B3LYP-D4/C-PCM predicts that the second transition state in the aqueous cleavage of the Al-N bond of Al(OH)2(H2O)-NHAl(OH)2(H2O) (a cluster model of AlN) by NH3 (3 further explicit waters, etchant at 1 mol/L, a path on which the metal first binds the new group; at this point: Al-N breaks) has a magnitude of the imaginary frequency of 92 cm-1.
rev-vdW-DF2 predicts that the band of the bend of SiH bonded to Ge and two Si (2 modes per cell) at the reacting site before the step H* + H* → H2(g) (at two bonded surface atoms (Ge-H and Ge-H)) on hydrogen-terminated Si(110) surface (1.3 nm² cell) (remark: not checked against measurements) has an infrared intensity (per cell, field normal to the surface) of 0.9 km/mol.
optB86b-vdW on r2SCAN geometries predicts that vacancy-assisted Bi migration in scandium trialuminide (Pm-3m, no. 221) (on Al's site, paired with a vacancy of Al) (remark: not checked against measurements) has a solute-vacancy binding energy (positive if they attract) of 0.57 eV.
harmonic transition-state theory on r2SCAN+rVV10//rev-vdW-DF2 predicts that the reaction Rh(EtCp)(chd)* → Rh(cyclo[CH2CHCHCHCHCH])(EtCp)* + H* on Rh(211) precovered with 1.1 (EtCp) per nm² (1.78 nm² cell, chd: 1,3-cyclohexadiene) (remark: the same calculation in rev-vdW-DF2 missed its lab check on clean surfaces' barriers; an adsorbate's ring lies on the surface, and has nearly left its metal; the slab's lower magnetic state isn't used; may be too fast, as any rise to the separated fragments isn't counted) has a log10 of the forward rate constant in s⁻¹ (200 °C) of 8.6, a log10 of the forward rate constant in s⁻¹ (300 °C) of 9.4 and a log10 of the forward rate constant in s⁻¹ (400 °C) of 10.1.
HSE06 hybrid DFT gives an O vacancy with one H 4.7 Å away (charge 0; as H on metal; the missing O was bonded to 1 In and 2 Zn; the metals nearest to the vacant site are In at 1.6 Å, Zn at 2.2 Å, Zn at 2.4 Å, Zn at 3.1 Å and Ga at 3.4 Å) in amorphous multicomponent oxide with In, Ga and Zn cations in a mole ratio of 1:1:2 (remark: not checked against measurements; a learned potential made the glass; it may ionize in a larger cell) an energy relative to the mean of the two neighbouring charge states (positive if this form is never stable) of 0.75 eV.
r2SCAN meta-GGA gives vacancy-assisted Nb migration in palladium silicide (P-62m, no. 189) (on Pd's site, paired with a vacancy of Pd) (remark: this method missed its lab check) an activation energy of diffusion at a fixed vacancy concentration of 1.68 eV.
HSE06 ΔSCF on r2SCAN geometries predicts that a complex of an Al monovacancy and an Y dopant on an Al site (V$_\text{Al}$–Y$_\text{Al}$) in aluminum nitride (charge -3, atom: Al with 4 N at 1.77 to 1.92 Å, 3.2 Å from the defect) (remark: such values missed their lab check, which had only other elements) has a core-level Al 2p binding-energy shift (relative to the perfect crystal) of -1.71 eV.
DD-r2SCAN gives a complex of an O monovacancy and a Ca dopant on a Hf site (V$_\text{O}$–Ca$_\text{Hf}$) in monoclinic hafnia (on the O site with 3 Hf neighbours at a mean 2.08 Å, net spin 0 μB at charge +2 and 1 μB at charge +1, in a metastable form at charge +1) (remark: one charge is never the lowest (negative U); such values missed their lab check) an emission width at 0 K (electron capture at charge +2) of 0.49 eV.
ωB97M-V/SMD//B3LYP-D4 gives the solute Ga(OH)$_2$(H$_2$O)-OGa(OH)$_2$(H$_2$O) in liquid H2O (before any attack on the bond shown by the dash) a Ga-O Wiberg bond order (bond to the leaving group) of 0.45, an intrinsic atomic orbital charge on the central Ga of 1.41 e, an intrinsic atomic orbital charge on the leaving O of -0.82 e, a HOMO energy of -10.924 eV and a LUMO energy (may be a diffuse state) of 0.273 eV.
LC-ωPBE-D3(BJ)/SMD//B3LYP-D4 gives the GeH$_2$(GeH$_3$)-GeH$_3$ + HF reaction in water (Ge-Ge cleavage, Ge cluster model) (1 further explicit water, etchant at 1 mol/L, direct path with no adduct) (remark: this method missed its lab check) a Gibbs energy of the reactant complex relative to the separated reactants (25 °C) of 24.4 kJ/mol, a Gibbs energy of the transition state relative to the separated reactants (Ge-F forms, Ge-Ge breaks and H transfer, 25 °C) of 203.0 kJ/mol and a Gibbs energy of the product complex relative to the separated reactants (25 °C) of 28.8 kJ/mol.
r2SCAN meta-GGA gives an O atom (bonded to 1 Ga and 2 Zn; 3.81 Å from the defect) at an O vacancy holding one H (charge +1; as H on metal; the missing O was bonded to 2 Ga and 2 Zn; nearest metals Zn at 1.8 Å, Ga at 1.9 Å, Ga at 2.4 Å, Zn at 2.4 Å and Ga at 3.5 Å) in amorphous multicomponent oxide with In, Ga and Zn cations in a mole ratio of 1:3:6 (remark: such values missed their lab check; a learned potential made the glass) a quadrupole coupling C_Q of ¹⁷O of 4.51 MHz and a field-gradient asymmetry η of 0.81.
rev-vdW-DF2 on r2SCAN+rVV10 geometries predicts that the reaction Ga-O + NH3 → Ga-NH2 + H-O of one molecule with one Ga-O bond in vitreous Ga$_2$O$_3$ (at one 1.79 Å bond picked for a low transition state and for a low product, with the attacked Ga bonded to 4 O, and the leaving O to 2 Ga at an angle of 103° to the bond) (remark: the same calculation in r2SCAN+rVV10 missed its lab check on reaction energies; a learned potential made the glass; other bonds change too; the search is unsure in glasses with a metal; the attacked bond doesn't fully break; includes a lasting rearrangement of the glass) has a reaction energy (from the free gas and the empty glass, negative if favourable) of -0.97 eV.
r2SCAN meta-GGA gives a Ga atom (bonded to 4 O at 1.80 to 1.89 Å) in amorphous In-Ga-Zn oxide (In:Ga:Zn = 4:1:1) (defect-free, quenched sample 6) (remark: such values missed their lab check; a learned potential made the glass) a quadrupole coupling C_Q of ⁷¹Ga of 21.9 MHz and a field-gradient asymmetry η of 0.67.
DD-r2SCAN gives interstitial H in cubic Y2O3 (Ia-3) (net spin 1 μB at charge 0 and 0 μB at charge -1, in a metastable form at charge 0) (remark: one charge is never the lowest (negative U); the host also self-traps holes; from an extrapolated curve; such barriers missed their lab check, and real ones can be far lower) a classical capture barrier from the configuration-coordinate curves (hole capture at charge -1) of 0.32 eV.
HISS gives a C dopant on an O site (C$_\text{O}$) in zinc(II) oxide (net spin 2 μB at charge 0 and 1 μB at charge -1) (remark: such values missed their lab check) a vertical photoionization energy (electron release from charge -1) of 1.48 eV and a vertical emission energy if radiative (hole capture at charge -1) of 1.98 eV.
HSE06 hybrid DFT predicts that In_Hf near the a-HfO$_2$/a-InGa$_3$Zn$_2$O$_8$ interface (5.7 Å into the amorphous HfO2 from interface 1, at a site bonded to 7 O) (remark: one site in one model; a metastable level; involves a charge at which the stack's own anions bond to each other; this method missed its lab check; includes rebonding) has a mass-weighted displacement ΔQ between the charge states (+1/0) of 12.6 amu^½ Å.
LC-ωPBE-D3(BJ)/SMD//B3LYP-D4 predicts that the aqueous cleavage of the Si-O bond of Si(OSiH3)(OH)2-OH (a cluster model of SiO2) by H3PO4 with H3O⁺ (3 further explicit waters, etchant at 1 mol/L, its parts already together, a second alternative to the lowest path found, associative path) (remark: this method missed its lab check) has a Gibbs energy barrier at 25 °C (largest rise from the reactants or any minimum reached first) of 67.9 kJ/mol.
PBEsol on rescaled r2SCAN geometries predicts that a freestanding 0.71-nm-thick (0001)-oriented thin film of tungsten carbide (P-6m2, no. 187) (5 atomic layers, both faces W-terminated, with 6.8 N atoms/nm² adsorbed in an ordered layer on the top face, 300 K, current along [11-20]) (remark: not checked against measurements) has a ballistic conductance per width (Fermi level shifted by -0.2 eV) of 7.65 G₀/nm, a ballistic conductance per width (Fermi level shifted by -0.1 eV) of 7.06 G₀/nm, a ballistic conductance per width (Fermi level shifted by +0.1 eV) of 5.31 G₀/nm and a ballistic conductance per width (Fermi level shifted by +0.2 eV) of 4.39 G₀/nm.
r2SCAN meta-GGA gives MgZnO$_2$ (space group 26, Pmc2₁) with an Cl concentration of 6.6×10²⁰ cm⁻³ on O sites (1.56% of them) (ordered alloy, periodic array of neutral dopants, site beside 2 Mg and 2 Zn, at the undoped r2SCAN lattice, site symmetry m, no spin-orbit coupling) (remark: the same calculation in HSE06 missed its lab check; another form is close in energy, and other methods may prefer it) a rise of the absorption edge (undoped host with as many electrons in rigid bands) of 0.760 eV, an optical effective mass (undoped host with as many electrons in rigid bands) of 0.439 m_e and a unscreened plasma energy (undoped host with as many electrons in rigid bands) of 1.44 eV.
RPBE//rev-vdW-DF2 predicts that the splitting of Ta(CH$_3$)$_3$Cl$_2$* into Ta(CH$_3$)$_2$Cl$_2$* and CH$_3$* on the silicon-terminated (10-12) face of TaSi$_2$ already carrying 6.5 adsorbed iodine atoms per square nanometer (1.53 nm² cell) (remark: the surface itself rearranges; an adsorbed state may be short-lived; the layer rearranges into a higher form than its reference, and a lower one may exist; the search may have missed a lower arrangement of the layer; only an estimate, as no saddle converged; the reactant is unbound in this method, so this means little) has an activation barrier from the adsorbed reactant of 2.80 eV.
DFT (PBEsol) predicts that wurtzite ZnS with Ca on 4.17% of the cation sites (stress-free, one quasi-random Zn46Ca2S48 cell) (remark: not checked against measurements) has a longitudinal sound speed along c at open circuit of 5.72 km/s.
r2SCAN meta-GGA predicts that ruthenium monosilicide (Pm-3m, no. 221) (under a constant hydrostatic pressure of 8 GPa, in tension along [111], other stresses relaxed, stress and strain counted from the hydrostatic state) (remark: past the first instability in r2SCAN) has a true tensile stress (at 10% tensile strain) of 19.9 GPa, a true tensile stress (at 12.5% tensile strain) of 22.3 GPa, a true tensile stress (at 15% tensile strain) of 23.9 GPa, a true tensile stress (at 17.5% tensile strain) of 24.8 GPa, a true tensile stress (at 20% tensile strain) of 25.3 GPa and a true tensile stress (at 22.5% tensile strain) of 25.5 GPa.
HSE06 on r2SCAN geometries predicts that an O atom (bonded to 2 Ga and 1 Zn; to 1 Ga and 3 Zn without the defect; 2.83 Å from the defect) at interstitial H (charge -1; as H on metal; nearest metals Ga at 1.5 Å, Ga at 2.7 Å, Ga at 2.8 Å, Ga at 3.2 Å and Zn at 3.3 Å) in InGaZnO$_4$ in a low-density amorphous state at 5.53 g/cm³ (remark: such values missed their lab check; a learned potential made the glass; usually not the lowest form at this charge; includes a lasting rearrangement of the glass) has a quadrupole coupling C_Q of ¹⁷O of 3.38 MHz.
r2SCAN+rVV10 predicts that the band of the bend of OH bonded to three Ti (6 modes per cell) at the reacting site before the step O-H* + MoO2Cl2 → O-MoO2Cl* + HCl on TiN(111), with a full layer of O in the places of the next N, and H on one O in three (0.9 nm² cell) (remark: such values missed their lab check in r2SCAN+rVV10; an idealized termination; less sure, as it couples to atoms that were held) has a harmonic wavenumber of the band's lowest mode of 618 cm-1 and a harmonic wavenumber of the band's highest mode of 640 cm-1.
r2SCAN meta-GGA predicts that interstitially incorporated Bi in amorphous NbN (relaxed from the largest voids, mean over sites) (remark: this method missed its lab check; a learned potential made the glass; a lower path may be missing; the glass settled further at some sites; other atoms move most in some hops; single hops understate the barrier to diffusion) has a barrier of the easiest single hop of 3.00 eV and a solution energy at the easiest hop's saddle (against bulk Bi) of 5.54 eV.
HSE06 on r2SCAN geometries predicts that an In atom (bonded to 5 O; 2.83 Å from the defect) at an O vacancy (charge +2; the missing O was bonded to 3 In; nearest metals In at 2.1 Å, In at 2.2 Å, In at 2.4 Å, In at 2.8 Å and In at 3.3 Å) in amorphous-phase In$_2$O$_3$ (remark: such values missed their lab check, which had only other elements; a learned potential made the glass) has a quadrupole coupling C_Q of ¹¹⁵In of -174 MHz.
rev-vdW-DF2 predicts that the reaction Hf(HN(CH3)2)(N(CH3)2)2N* → Hf(N(CH3)2)2N* + HN(CH3)2* on Hf/N-terminated HfN(100) (remark: this method puts whole depositions too far uphill) has a reaction energy (each species adsorbed separately) of 0.12 eV.
HSE06 hybrid DFT predicts that a N dopant on an O site (N$_\text{O}$) in C-type scandia (net spin 1 μB at charge 0 and 0 μB at charge -1) (remark: such barriers missed their lab check, and real ones can be far lower) has a classical capture barrier from the configuration-coordinate curves (electron capture at charge 0) of 1.16 eV, a Marcus capture barrier (electron capture at charge 0) of 1.19 eV and a Marcus capture barrier (hole capture at charge -1) of 0.23 eV.
r2SCAN on r2SCAN+rVV10 geometries predicts that a surface O atom (bonded to 2 Zr, and to Hf of the adsorbate; 0.3 Å below the adsorbate-free surface's top heavy atom) beside the adsorbed product of the step O-Hf(NEtMe)3* + H2O → O-Hf(NEtMe)2(OH)* + HNEtMe (earlier: Hf(NEtMe)4 binds at O-H and loses NEtMe as HNEtMe) on surface-hydroxylated m-ZrO$_2$(001) (7.5 OH_br/nm²) (coverage 0.93 per nm²) (remark: the product may have lower forms) has a Bader charge of O (ground state) of -1.30 e and a Bader charge of O (with the core hole, counting its charge) of -0.80 e.
DD-PBE0 predicts that an interstitial N2 molecule in amorphous In-Ga-Zn oxide (In:Ga:Zn = 3:2:1) (remark: a learned potential made the glass; not checked against measurements; a lower hop is often missed; one hop doesn't show how mobile it is) has a standard deviation over sites beside voids of the lowest single-hop barrier (charge 0, N2 moves to another place) of 0.85 eV.
HSE06 on r2SCAN geometries predicts that an O atom (bonded to 2 In and 2 Zn; 3.73 Å from the defect) at interstitial H (charge -1; as a hydroxyl; nearest metals Zn at 2.5 Å, Zn at 2.8 Å, In at 2.8 Å, In at 2.8 Å and Zn at 2.8 Å) in amorphous multicomponent oxide with In, Ga and Zn cations in a mole ratio of 5:1:3 (remark: such values missed their lab check; a learned potential made the glass; it may ionize in a larger cell; metals trap two of the electrons, and in HSE06 such forms are almost never as stable as charge +1; includes a lasting rearrangement of the glass) has a quadrupole coupling C_Q of ¹⁷O of -2.50 MHz.
ωB97X-D3(BJ) predicts that the product complex of the gas-phase ligand exchange Cu(acac)2 + Si2H6 → CuH(acac) + CH3C(O)CHC(CH3)OSiH2SiH3 (doublet; acac: acetylacetonate) has a Si-O distance (bond that the reaction forms) of 1.70 Å and a Si-O Mayer bond order (bond that the reaction forms) of 1.08.